| compound | system | theory | remark | result |
|---|---|---|---|---|
| interstitial O atom in the vicinity of the a-HfO2/a-SiO2 interface | 1.0 Å inside amorphous HfO2 from interface 2, 2×Hf + 1×O bonding in charge state +2, 2×Hf + 1×Si in charge state -2 | HSE06 | one site in one model; a metastable level; the defect moves or rebonds away from this site; this method missed its lab check | (0/-1) charge transition level above the a-HfO2 VBM 2.62 eV; (0/-1) charge transition level below the CBM of amorphous HfO2 2.93 eV; (0/-1) charge transition level above the a-SiO2 VBM 3.11 eV; (0/-1) charge transition level below the CBM of amorphous SiO2 4.37 eV |
| an O vacancy with added 2 H near the interface of amorphous HfO2 on amorphous Al2O3 | 0.1 Å into the amorphous Al2O3 from interface 1 | r²SCAN | one site in one model; one charge is only metastable; includes a wider rearrangement of the stack; the same calculation in HSE06 missed its lab check | (+2/+1) charge transition level above the a-HfO2 VBM 4.47 eV |